DFT results

1. InGaZnO4 in a low-density amorphous state at 5.53 g/cm³, O atom (bonded to 1 Ga and 2 Zn; 2.78 Å from the defect) at an O vacancy holding two H (charge +2; as one H on metal and a hydroxyl; the missing O was bonded to 2 In, 1 Ga and 1 Zn; nearest metals Ga at 1.7 Å, Zn at 2.0 Å, In at 2.6 Å, In at 2.9 Å and Ga at 3.1 Å): r2SCAN (remark: not checked against measurements; a learned potential made the glass; without the cell's charged background, about 0.2 eV higher per unit of positive charge; with the core hole its sign may differ) initial-state O 1s core-level shift (CLS) from the mean O binding energy in the defect-free film -0.46 eV, initial-state O 1s core-level shift (CLS) from the same atom's binding energy in the pristine structure 0.10 eV